## bare Cu(111) versus amorphous SiO2 with 4.1 OH per nm², initial uptake of (cyclopentadienyl)tris(dimethylamido)hafnium after the inhibitor bis(dimethylamino)dimethylsilane (100 Pa; a layer with a one-molecule gap in each cell wherever it stays), precursor at 10 Pa
transition-state theory on r2SCAN+rVV10 (no better than guessing on published processes) results
remark: this method missed its lab check on sticking probabilities; first steps on ideal surfaces, not a film's selectivity; one patch of a glass that a learned potential made; the slab has a lower form; this approach missed its lab check on selectivity; uptake on Cu(111) may be too high; uptake on SiO2 may be too high
orders of magnitude by which uptake on Cu(111) is faster than on SiO2 at 150 °C: 0.1
orders of magnitude by which uptake on Cu(111) is faster than on SiO2 at 250 °C: 0.7
orders of magnitude by which uptake on Cu(111) is faster than on SiO2 at 350 °C: 1.0